Q: What does r2SCAN+rVV10 give for the (101) surface of La4Cu2O in I4/mmm?
A: The surface energy is 1.02 J/m2.

Task: estimate the r2SCAN meta-GGA result for a tetragonal Cu$_{5}$GeP(001) slab in P4/mmm, #123.
Answer: surface energy 1.13 J/m2

Task: estimate the r2SCAN meta-GGA result for a rhombohedral BiLa$_{3}$O$_{6}$(12$\bar{3}$2) slab in R$\bar{3}$, #148.
Answer: surface energy 0.73 J/m2

Task: estimate the r2SCAN meta-GGA result for the (10-10) surface of Er2Rh12Ge7 in P-6.
Answer: surface energy 1.79 J/m2

Q: What does r2SCAN meta-GGA give for a cubic Ni$_{7}$Fe(331) slab in Fm$\bar{3}$m, #225?
A: The surface energy is 2.49 J/m2.

Task: estimate the r2SCAN meta-GGA result for the (3-1-21) surface of PbGeO3 in R-3.
Answer: surface energy 0.45 J/m2

Task: estimate the r2SCAN meta-GGA result for a monoclinic Cu$_{2}$B$_{2}$Se$_{3}$S(101) slab in C2, #5.
Answer: surface energy 0.38 J/m2

Task: estimate the r2SCAN meta-GGA result for a hexagonal Pd$_{5}$La(11$\bar{2}$2) slab in P6/mmm, #191.
Answer: surface energy 1.51 J/m2

Task: estimate the r2SCAN meta-GGA result for a Ruddlesden-Popper Mo$_{2}$Sr$_{3}$O$_{7}$(101) slab.
Answer: surface energy 1.22 J/m2

Q: What does r2SCAN meta-GGA give for the (101) surface of Ca2FeSbO6 in P21/m?
A: The surface energy is 1.15 J/m2.

Q: What does r2SCAN meta-GGA give for the (100) facet of verbeekite (PdSe$_{2}$)?
A: The surface energy is 0.58 J/m2.

Q: What does r2SCAN meta-GGA give for a monoclinic V$_{5}$Te$_{8}$(31$\bar{2}$) slab in C2/m, #12?
A: The surface energy is 0.51 J/m2.

Task: estimate the r2SCAN+rVV10 result for a tetragonal BaTe$_{3}$(201) slab in P$\bar{4}$2$_{1}$m, #113 (remark: perhaps lowered by a distortion).
Answer: surface energy 0.47 J/m2

Task: estimate the r2SCAN meta-GGA result for a cubic AlCu(211) slab in Pm$\bar{3}$m, #221.
Answer: surface energy 0.98 J/m2

Task: estimate the r2SCAN meta-GGA result for a monoclinic SnRh$_{2}$La$_{2}$(11$\bar{3}$) slab in C2/c, #15.
Answer: surface energy 0.97 J/m2

Task: estimate the r2SCAN meta-GGA result for a rhombohedral ordered Ta$_{1.5}$Nb$_{1.5}$Sn(11$\bar{2}$3) slab in R32, #155.
Answer: surface energy 2.13 J/m2

Q: What does r2SCAN meta-GGA give for a tetragonal BeSr$_{2}$Si$_{2}$O$_{7}$(110) slab in P$\bar{4}$2$_{1}$m, #113?
A: The surface energy is 1.19 J/m2.

Task: estimate the r2SCAN meta-GGA result for the (110) surface of ZrWMo in Imma.
Answer: surface energy 3.04 J/m2

Task: estimate the r2SCAN+rVV10 result for a trigonal Sn$_{2}$InTe$_{3}$(10$\bar{1}$3) slab in P$\bar{3}$m1, #164.
Answer: surface energy 0.35 J/m2

Task: estimate the r2SCAN meta-GGA result for a monoclinic Al$_{5}$P$_{3}$Se$_{3}$(110) slab in Cm, #8 (remark: may be polar).
Answer: surface energy 0.87 J/m2

Q: What does r2SCAN+rVV10 give for the (20-1) surface of Ag2HgSnTe2Se2 in C2 (remark: perhaps lowered by a distortion)?
A: The surface energy is 0.37 J/m2.

Q: What does r2SCAN+rVV10 give for the (100) surface of RbH2I3O9 in P1 (another cut) (remark: may be polar)?
A: The surface energy is 0.45 J/m2.

Task: estimate the r2SCAN meta-GGA result for the (0001) surface of La5Se4I in R-3m.
Answer: surface energy 0.37 J/m2

Task: estimate the r2SCAN meta-GGA result for a trigonal Al$_{2}$Cu$_{3}$Sc(10$\bar{1}$2) slab in P$\bar{3}$m1, #164.
Answer: surface energy 1.33 J/m2

Q: What does r2SCAN+rVV10 give for a calcite CaCO$_{3}$(10$\bar{1}$4) slab?
A: The surface energy is 0.64 J/m2.
Measurements on it find a surface energy of 0.23 J/m² (calcite, single crystal, (10-14) face, cleavage).

Task: estimate the r2SCAN meta-GGA result for a monoclinic GaNi$_{3}$Mn(001) slab in C2/c, #15.
Answer: surface energy 1.74 J/m2

Task: estimate the r2SCAN+rVV10 result for the (102) surface of Cu2InGaTe4 in I-4.
Answer: surface energy 0.52 J/m2

Q: What does r2SCAN meta-GGA give for an orthorhombic Pd$_{2}$K$_{3}$O$_{4}$(130) slab in Cmcm, #63?
A: The surface energy is 0.50 J/m2.

Q: What does r2SCAN meta-GGA give for the (01-11) surface of Ca4SiO6 in R-3c?
A: The surface energy is 1.05 J/m2.

Q: What does r2SCAN meta-GGA give for the (010) surface of Ba4Ce2In2O11 in Pm?
A: The surface energy is 0.82 J/m2.

Task: estimate the r2SCAN+rVV10 result for the (100) surface of MgCdTe2 in P-4m2.
Answer: surface energy 0.42 J/m2

Task: estimate the r2SCAN+rVV10 result for an orthorhombic Al$_{2}$Sr$_{2}$O$_{5}$(010) slab in Ima2, #46.
Answer: surface energy 1.61 J/m2